Computed values

Within HSE06 hybrid DFT, a Laᵢ (q = 0) center in La₂Rh₂Au (P4/mbm) (30-atom supercell, referenced to the pure elements) (remark: doubtful: it includes the strain energy of another functional's geometry) is found to have a defect formation energy of 2.05 eV. A Se_S (q = 0) center in ordered PbS₀.₅Se₀.₅ (P4/mmm) (32-atom supercell, referenced to the pure elements) was studied in DFT (PBEsol), where its defect formation energy equals 0.00 eV. Within DFT (PBEsol), a V_Ga (q = 0) center (site 2 of 2) in In₅Ga₂As₇ (R3m) (42-atom supercell, referenced to the pure elements) (remark: doubtful: it relaxed to a cell whose proportions differ from the given one's by over 8%) is found to have a defect formation energy of 3.15 eV. A neutral C vacancy (site 1 of 3) in Zr7C3N4 (Cm) (42-atom cell, from the pure elements) was studied in r2SCAN+D3(BJ) (remark: doubtful: it includes the strain energy of another functional's geometry), where its defect formation energy equals 1.92 eV. Within r2SCAN meta-GGA, a V_Nb (q = 0) center (site 1 of 2) in alpha-NbO₂ (niobium-rich, 48 atoms/cell) (remark: doubtful) is found to have a defect formation energy of 3.18 eV. A V_La (q = 0) center (14-fold site) in La₃GeN (C2/m) (30-atom supercell, referenced to the pure elements) was studied in r2SCAN+SOC (remark: doubtful: it includes the strain energy of another functional's geometry), where its defect formation energy equals 1.07 eV. Within SG4, a Hf_Pt (q = 0) center in MgHfPtZn (F-43m) (32-atom supercell, referenced to the pure elements) (remark: doubtful: it includes the strain energy of another functional's geometry) is found to have a defect formation energy of 4.21 eV. A V_N (q = 0) center (site 4 of 4) in Y₆ScAlN₈ (P2/m) (32-atom supercell, referenced to the pure elements) was studied in DFT (PBEsol), where its defect formation energy equals 3.55 eV. Within PET-OMat-S (machine-learned potential), a neutral Tl vacancy (4-fold site) in Tl2CuAsO4 (P21) (32-atom cell, from the pure elements) (remark: doubtful: it relaxed to a cell whose proportions differ from the given one's by over 8%) is found to have a defect formation energy of 1.49 eV. Within SCAN+rVV10, a V_Lu (q = 0) center in KLuO₂ (P6₃/mmc) (32-atom supercell, referenced to the pure elements) (remark: doubtful: it includes the strain energy of another functional's geometry) is found to have a defect formation energy of 13.21 eV. Within MACE-MPA-0 (machine-learned potential), a neutral W vacancy (site 2 of 2) in NbW2SnS8 (P3m1) (36-atom cell, from the pure elements) (remark: doubtful: it includes the strain energy of another functional's geometry) is found to have a defect formation energy of 4.47 eV. Within DFT-LDA, a Ga_P (q = 0) center (next to 2 Ga and 2 In) in In₆Ga₂P₃As₅ (P1) (32-atom supercell, referenced to the pure elements) (remark: doubtful: it includes the strain energy of another functional's geometry) is found to have a defect formation energy of 1.64 eV. Within DFT-LDA, a Ti_Te (q = 0) center (next to 3 Mn) in TiMnTe₄ (P-3m1) (24-atom supercell, referenced to the pure elements) (remark: doubtful: it includes the strain energy of another functional's geometry) is found to have a defect formation energy of 1.45 eV. A Pd_Pt (q = 0) center (next to 1 Ni, 7 Pd and 4 Pt) in Pt₄Pd₃Ni (C2/m) (32-atom supercell, referenced to the pure elements) was studied in PET-OMat-S (machine-learned potential), where its defect formation energy equals 0.04 eV. Within r2SCAN meta-GGA, a V_Sc (q = 0) center (next to 12 Al, 1 Hf and 3 Sc) in Sc₃HfAl₈ (P3m1) (36-atom supercell, referenced to the pure elements) is found to have a defect formation energy of 2.86 eV. Within WC, a V_Co (q = 0) center in FeCoP₄ (P2/m) (24-atom supercell, referenced to the pure elements) (remark: doubtful: it includes the strain energy of another functional's geometry) is found to have a defect formation energy of 3.52 eV. Within r2SCAN meta-GGA, a W_Ta (q = 0) center (site 1 of 3) in Ta₆WC₇ (C2/m) (56-atom supercell, referenced to the pure elements) (remark: doubtful) is found to have a defect formation energy of 1.88 eV. A neutral C interstitial in TiCrIr6 (P-6m2) (24-atom cell, from the pure elements) was studied in optB88-vdW (remark: doubtful: it includes the strain energy of another functional's geometry), where its defect formation energy equals 2.42 eV. A V_Se (q = 0) center (site 5 of 5) in CdZn₅SSe₅ (P3m1) (36-atom supercell, referenced to the pure elements) was studied in HSE06 hybrid DFT (remark: doubtful: it includes the strain energy of another functional's geometry), where its defect formation energy equals 3.58 eV. A neutral Ga vacancy (site 2 of 3) in Ba2Zn3Ga4Sn (P-4m2) (30-atom cell, from the pure elements) was studied in PET-OMAD-S (machine-learned potential), where its defect formation energy equals 1.06 eV. A V_Pt (q = 0) center in Pt₃Pd₅ (R-3m) (platinum-rich, 32 atoms/cell) was studied in SevenNet-0 (machine-learned potential), where its defect formation energy equals 1.27 eV. Within DFT (PBEsol), a V_Ni (q = 0) center (site 1 of 4) in Ni₉Al₂Ge (P4/mmm) (48-atom supercell, referenced to the pure elements) is found to have a defect formation energy of 1.26 eV. A neutral Pd vacancy in 1T-PdSe2 (P-3m1) (27-atom cell, Se-rich) was studied in PET-OMAD-S (machine-learned potential) (remark: doubtful: it includes the strain energy of another functional's geometry), where its defect formation energy equals 1.63 eV. Within PET-OMat-S (machine-learned potential), a neutral Sr vacancy in Sr4Au3Bi (I4/mmm) (32-atom cell, from the pure elements) is found to have a defect formation energy of 1.65 eV. Within DFT (PBEsol), a V_C (q = 0) center (site 2 of 4) in Zr₆NbMoC₈ (C2/m) (48-atom supercell, referenced to the pure elements) is found to have a defect formation energy of 0.66 eV. Within r2SCAN+D3(BJ), a V_Be (q = 0) center in BeZnS₂ (Pna2₁) (32-atom supercell, referenced to the pure elements) is found to have a defect formation energy of 5.15 eV. Within HSE06 hybrid DFT, a Coᵢ (q = 0) center in Co₂Ga₃ (P-3m1) (gallium-rich, 30 atoms/cell) (remark: doubtful: it includes the strain energy of another functional's geometry) is found to have a defect formation energy of -0.91 eV. Within HSE06 hybrid DFT, a Hᵢ (q = 0) center in Ba₂CuZnO₄ (P4/mmm) (32-atom supercell, referenced to the pure elements) (remark: doubtful: it includes the strain energy of another functional's geometry) is found to have a defect formation energy of 0.56 eV. Within HSE06 hybrid DFT, a neutral Ni interstitial in Pt2Ni2Cu2Al9 (P3m1) (45-atom cell, from the pure elements) (remark: doubtful: it includes the strain energy of another functional's geometry) is found to have a defect formation energy of -0.44 eV. A V_Si (q = 0) center (next to 2 Si and 2 Te) in a sheet of Si₂Te (silicon-rich, 24 atoms/cell) was studied in PET-OMAD-S (machine-learned potential) (remark: doubtful), where its defect formation energy equals 0.97 eV. Within HSE06 hybrid DFT, a neutral Ir-on-V antisite in TaVMn2Ir2Al2 (P-4m2) (32-atom cell, from the pure elements) (remark: doubtful: it includes the strain energy of another functional's geometry) is found to have a defect formation energy of 2.29 eV. A V_Zr (q = 0) center (site 2 of 2) in HfZr₂PtTe₈ (P3m1) (36-atom supercell, referenced to the pure elements) was studied in PET-MAD-S 1.6 (machine-learned potential) (remark: doubtful: it includes the strain energy of another functional's geometry), where its defect formation energy equals 5.53 eV.